Calculated properties

Y4Zn (C2/m)
functional: r²SCAN
second-order elastic constant C11: 77.5 GPa
second-order elastic constant C12: 29.5 GPa
second-order elastic constant C13: 17.9 GPa
second-order elastic constant C22: 95.5 GPa
second-order elastic constant C23: 28.3 GPa
second-order elastic constant C33: 83.5 GPa

HIY (R3̄m, No. 166)
functional: HSE06
calculated band gap: 0.00 eV

Na2SiN2 (Ibam)
functional: HSE06
calculated band gap: 3.58 eV

CaGd2Te4 (P2/m)
functional: r2SCAN+rVV10
principal component of the electric field gradient at the calcium site: -1.00 ×10²¹ V/m²
Ca-site field-gradient asymmetry parameter: 0.12
abs(CQ) for Ca: 0.989 MHz
max. NQR freq. (Ca): 0.212 MHz

C8H7KS2 (P21/c)
functional: r2SCAN+rVV10
average volume per atom: 12.5 A^3/atom

DyInPd₂ (Fm3̄m, No. 225)
functional: r²SCAN
real part of the dielectric constant at a wavelength of 633 nm: -6.7
imaginary part of the dielectric constant at a wavelength of 633 nm: 4.5

Ag₃MgSc₄ (Pmmm, No. 47)
functional: r²SCAN
enthalpy of formation: -0.20 eV per atom

Ca₂CoHfO₆ (P2₁/c, No. 14)
functional: r2SCAN+U
number of 3d electrons per cobalt atom in filled states: 6.9
centroid of the occupied Co 3d PDOS (E_VBM = 0): -3.43 eV
number of 5d electrons per hafnium atom in filled states: 1.8
centroid of the occupied Hf 5d PDOS (E_VBM = 0): -2.98 eV
number of 2p electrons per oxygen atom in filled states: 5.1
centroid of the occupied O 2p PDOS (E_VBM = 0): -2.00 eV